Simulation summary

* ordered W0.5Mo0.5OS (No. 187), neutral W monovacancy (V_W), 24-atom cell, μ_i = μ_i(pure element): r²SCAN+SOC (remark: doubtful: it includes the strain energy of another functional's geometry) formation energy 5.90 eV
* C-type Y2O3, neutral Li interstitial defect (Li_i), Y-rich environment, 40 atoms per supercell: SevenNet-l3i5+D3(BJ) (machine-learned potential) formation energy 0.27 eV